DFT results

According to HISS, interstitial-type O defect near the interface of an orthorhombic Hf<sub>0.5</sub>Zr<sub>0.5</sub>O<sub>2</sub>(100) layer on non-crystalline SiO<sub>2</sub> (1.0 Å into the amorphous SiO2 from interface 2, bonded to 1 O at charge +2, bonded to 1 Hf + 1 Si at charge -2, Fermi level at the VBM of orthorhombic Hf0.5Zr0.5O2, against O2 molecules) (remark: one site in one model; includes a wider rearrangement of the stack; not checked against measurements) has a ΔE<sub>f</sub>, charge state +1 of -2.44 eV.

According to r2SCAN+rVV10//rev-vdW-DF2, CH<sub>2</sub>CH<sub>2</sub>OH adsorbed on the Ru(0001) surface with 1.9 preadsorbed Cp ligands per nm² (surface cell area 1.59 nm²) (remark: the same calculation in rev-vdW-DF2 missed its lab check on clean surfaces) has an energy of formation from CH<sub>4</sub>(g), H<sub>2</sub>O(g) and H<sub>2</sub>(g) of 1.34 eV.

According to HISS, an N vacancy in the interfacial region of pseudomorphic Al<sub>0.5</sub>Ga<sub>0.5</sub>N on GaN(0001) (1.5 Å into the Al0.5Ga0.5N from interface 2, the N face, (000-1), of GaN against Al0.5Ga0.5N, at a site bonded to 2 Al + 2 Ga, Fermi level at the VBM of GaN, against N2 molecules) (remark: one site in one model; not checked against measurements) has a ΔE<sub>f</sub>, charge state +3 of 0.21 eV, a ΔE<sub>f</sub>, charge state +2 of 1.08 eV, a ΔE<sub>f</sub>, charge state +1 of 1.89 eV, a ΔE<sub>f</sub>, charge state 0 of 5.56 eV and a ΔE<sub>f</sub>, charge state -1 of 9.50 eV.

At the RPBE//rev-vdW-DF2 level, an adsorbed H atom on the Si-terminated NiSi<sub>2</sub>(111) surface precovered with 13.0 Ni atoms/nm² (surface cell area 1.15 nm²) (remark: the same calculation in rev-vdW-DF2 missed its lab check on clean surfaces) shows a ΔE<sub>f</sub> (vs. H<sub>2</sub>(g)) of 0.02 eV and an adsorption energy difference from the bare surface (positive if weaker) of 0.24 eV.